Calculated properties

* (110)-oriented OSeZn<sub>2</sub> surface [I-42d], 5.4 Å film: PBEsol+D3(BJ) conduction band minimum below the vacuum level 4.19 eV
* S<sub>2</sub>SnZn [P6<sub>3</sub>mc], 2D form, 1 layer: DFT (LDA) (remark: doubtful) conduction band minimum below the vacuum level 3.52 eV
* Pb2O3 [Pnma], (001) surface, 5.9 Å film: mBEEF conduction band minimum below the vacuum level 3.93 eV
* (11-20)-oriented F<sub>6</sub>InMoZn surface [P312], 11.0 Å film: hybrid DFT (HSE06) conduction band minimum below the vacuum level 2.91 eV
* Bi<sub>2</sub>Sb<sub>2</sub>Se<sub>3</sub>Te<sub>3</sub>, 2D form: HISS conduction band minimum below the vacuum level 4.91 eV
* (100)-oriented O<sub>5</sub>PbTi<sub>2</sub> surface [Pmmn], 3.7 Å film: DFT (r2SCAN) conduction band minimum below the vacuum level 2.82 eV
* (110)-oriented BaPdS<sub>2</sub> surface [Cmcm], 5.7 Å film: AM05 conduction band minimum below the vacuum level 2.47 eV
* NaP, (001)-oriented film, about 10 Å thick, with Cs for the outermost Na: HSEsol conduction band minimum below the vacuum level 0.79 eV
* (100)-oriented CuGdOSe surface [P4/nmm], 3.9 Å film: LDA+U+SOC conduction band minimum below the vacuum level 3.49 eV
* CdSiSb2 [I-42d], (110) surface, 9.0 Å film: HISS conduction band minimum below the vacuum level 4.30 eV
* (100)-oriented Cl<sub>6</sub>K<sub>2</sub>LiSc surface [I4/m], 13.8 Å film: hybrid DFT (HSE06) conduction band minimum below the vacuum level 2.95 eV
* (11-20)-oriented As<sub>2</sub>NaPb<sub>2</sub>Rb surface [P3m1], 4.3 Å film: DFT (r2SCAN) conduction band minimum below the vacuum level 2.04 eV
* (100)-oriented Al<sub>2</sub>Se<sub>4</sub>Te surface [I4/m], 11.2 Å film: HSEsol conduction band minimum below the vacuum level 4.69 eV
* (100)-oriented B<sub>3</sub>N<sub>2</sub>P surface [I-4m2], 8.3 Å film: r2SCAN+D3(BJ)-ATM conduction band minimum below the vacuum level 4.28 eV
* (010)-oriented AgBi<sub>2</sub>ClSe<sub>3</sub> surface [P2<sub>1</sub>/m], 4.1 Å film: DFT (PBEsol) conduction band minimum below the vacuum level 4.04 eV
* (100)-oriented As<sub>2</sub>B<sub>2</sub>GaSb surface [Imm2], 7.1 Å film: DFT (LDA) conduction band minimum below the vacuum level 4.67 eV
* (001)-oriented CaO<sub>2</sub> surface [Immm], 6.8 Å film: optB88-vdW conduction band minimum below the vacuum level 2.63 eV
* (010)-oriented CdTe<sub>5</sub>Zn<sub>4</sub> surface [Cm], 6.5 Å film: DFT (PBEsol) conduction band minimum below the vacuum level 3.73 eV
* (11-20)-oriented As<sub>2</sub>Cs<sub>4</sub>Zn surface [R-3m], 15.4 Å film: optB88-vdW conduction band minimum below the vacuum level 1.49 eV
* (100)-oriented Pb<sub>5</sub>S<sub>4</sub>Se surface [I4/m], 9.4 Å film: AM05 conduction band minimum below the vacuum level 3.38 eV
* (11-20)-oriented As<sub>4</sub>CaMg<sub>5</sub> surface [P-3m1], 6.4 Å film: HISS conduction band minimum below the vacuum level 3.55 eV
* (110)-oriented S<sub>2</sub>Sn surface [I-42d], 8.1 Å film: MS0 conduction band minimum below the vacuum level 4.78 eV; vs expt.: S2Sn (P-3m1): electron affinity = 4.16 eV (single crystal, 300 K, slight surface contamination, possible band bending, XPS and IPES)
* CdBr2 [R-3m], sheet, 1 layer: HSE12s conduction band minimum below the vacuum level 3.56 eV
* (100)-oriented Al<sub>3</sub>Ga<sub>2</sub>InP<sub>6</sub> surface [C2], 5.9 Å film: DFT (LDA) conduction band minimum below the vacuum level 5.16 eV